Simulation summary

NiV₂S₄ (C2/m) by r²SCAN -> largest atomic magnetic moment 1.57 Bohr magnetons, net magnetization 0.21 T, Fermi-level spin polarization magnitude 100 %, energy change from FM to the most stable non-FM ordering -61 meV per magnetic atom